{"formula": "bare Ru(0001) versus methylated amorphous SiO2 (a model of SiOCH), with 2.8 Si-CH3 and 1.4 OH per nm²", "case": "initial uptake of tricarbonyl(trimethylenemethane)ruthenium after the inhibitor CF3COOH (100 Pa; a layer with a one-molecule gap in each cell wherever it stays), precursor at 10 Pa", "xc": "transition-state theory on r2SCAN+rVV10 (no better than guessing on published processes)", "remark": "this method missed its lab check on sticking probabilities; first steps on ideal surfaces, not a film's selectivity; one patch of a glass that a learned potential made; the slab may have a lower form; this approach missed its lab check on selectivity", "log10 of the uptake rate on Ru(0001) over that on SiOCH (150 °C)": -14.9}